Simulation summary

elementary step O2* → 2O* on Ru(0001) in the presence of 1.9 acac* per nm², 1.59 nm² cell, acac: acetylacetonate
functional: optB88-vdW//rev-vdW-DF2
remark: the same calculation in rev-vdW-DF2 missed its lab check on clean surfaces' barriers; no saddle, as the path falls straight to the products
peak energy of the proposed pathway relative to the adsorbed products at infinite separation: 3.34 eV